We ran r2SCAN+rVV10 on a supported Sn cluster of 4 atoms on α-SiO₂(101) (cristobalite) with 4.9 single SiOH/nm² (prior to any reaction with the substrate) (remark: this method missed its lab check) and found that its energy of the heaped or upright form less the flat-lying form is 0.07 eV.